First-principles data

gas-phase dissociative electron attachment e⁻ + SiH2(SMe2) → SiH2⁻ + Me2S; ωB97M-V//ωB97X-D3(BJ) (remark: not checked against measurements); thermodynamic threshold energy at 0 K 0.11 eV
ionizing electron–BF(OH₂) collision in the gas phase that yields the BF cation, a neutral H₂O fragment and 2 free electrons; B2GP-PLYP-D3(BJ)//ωB97X-D3(BJ) (remark: not checked against measurements; the neutral has a lower form); thermodynamic threshold energy at 0 K 10.92 eV